DFT results

We ran r2SCAN on HSE06 geometries on substitutional iridium on the aluminum site (Ir_Al) in alpha-Al2O3 (charge -3, spin 1/2, about C1 symmetry, nucleus: Al with 6 O at 1.84 to 1.97 Å, 4.44 Å from the atom with the most spin) (remark: this charge is never the stable one) and found that its quadrupole coupling eQVzz/h of ²⁷Al is -2.14 MHz and its net spin on the atom (in its Voronoi cell) is 0.007 electrons.
We ran HSE06 on Si on Al's site next to a vacancy of N in wurtzite AlN (P63mc) (charge +1, spin 1/2, about Cs symmetry, nucleus: Al with 3 N at 1.87 to 1.89 Å, 3.2 Å from the atom with the most spin) and found that its quadrupole coupling eQVzz/h of ²⁷Al is 14.3 MHz, its field-gradient asymmetry η is 0.18, its net spin on the atom (in its Voronoi cell) is 0.094 electrons, its net s spin on the atom (in its PAW sphere) is 0.007 electrons, its net p spin on the atom (in its PAW sphere) is 0.014 electrons and its net d spin on the atom (in its PAW sphere) is 0.006 electrons.